DFT results

According to r2SCAN+U+rVV10, the copper iron vanadium oxide Cu7FeV8O32 (Cm, no. 8) has a bulk modulus of 110 GPa.
According to DFT-r2SCAN, Ag2CdSiSeS3 (P1, no. 1) has a bulk modulus of 54 GPa.
According to r2SCAN+rVV10, Ge2SeS (Pmc2_1, no. 26) has a bulk modulus of 30 GPa.
At the DFT-r2SCAN level, YCu5Si3 (Cmcm) shows a bulk modulus of 129 GPa.
At the DFT-r2SCAN level, TiMo5 (C2/m) shows a bulk modulus of 244 GPa.
According to r2SCAN+rVV10, the cesium sodium antimonide Cs2NaSb (P6_3/mmc, no. 194) has a bulk modulus of 13 GPa.
At the r2SCAN+rVV10 level, Cd3Te2S (P3m1, no. 156) shows a bulk modulus of 47 GPa.
According to DFT-r2SCAN, the lead beryllium tin telluride Pb7BeSn24Te32 (R3m, no. 160) has a bulk modulus of 29 GPa.
According to r2SCAN+rVV10, NaScP2O7 (P2_1/c, no. 14) has a bulk modulus of 63 GPa.
According to DFT-r2SCAN, Co3Al2Si (P4/mmm) has a bulk modulus of 206 GPa.
At the r2SCAN+rVV10 level, InGeSe (R-3m, no. 166) shows a bulk modulus of 35 GPa.
According to DFT-r2SCAN, the gadolinium tungsten oxide Gd2W4O15 (P-1, no. 2) has a bulk modulus of 65 GPa.